CaGa2 (P6/mmm): theory against experiment

Lattice constant c
- calculated, DFT-PBEsol: 3.966 Å
- lab: 4.31 Å (AlB2 type)
- lab: 4.323 Å (AlB2 type)
- lab: 4.314 Å (AlB2 type)
- lab: 4.327 Å (C32)

Lattice constant a
- calculated, DFT-PBEsol: 4.322 Å
- lab: 4.323 Å (AlB2 type)
- lab: 4.32 Å (C32)
- lab: 4.325 Å (C32)